First-principles data

crystal, space group, theory, volume per atom [Å³/atom]
strontium magnesium tungstate, "Fm-3m, no. 225", r2SCAN, 12.4